DFT results

Pt6Ti5Hf in Cmmm / r²SCAN / Curie temperature: 152 K / Curie Weiss temperature: 239 K
PdSr3NaO6 in R-3c / HSE / sizes of the largest moments within atomic spheres (Pd): 0.37 μB / sizes of the largest moments within atomic spheres (O): 0.15 μB